Computed values

* avogadrite (potassium fluoroborate) (space group Pnma, no. 62), (001) surface plane, 10.5 Å thick: r²SCAN+rVV10 specific surface energy 0.26 J/m^2
* trigonal UV2O6 (space group P-31m, no. 162), (11-20) surface plane, 4.9 Å thick: r²SCAN (remark: doubtful) specific surface energy 1.17 J/m^2